Crystal; Space group; Theory; V/N [Å³/atom]
Al2GeSnSr3; Imm2; PET-OMat-S (machine-learned potential); 30.4